Computed values

| crystal | theory | remark | ω$_{max}$(Γ) [cm⁻¹] |
|---|---|---|---|
| laitakarite (Bi$_4$Se$_3$) | rVV10 | without LO-TO splitting | 153 |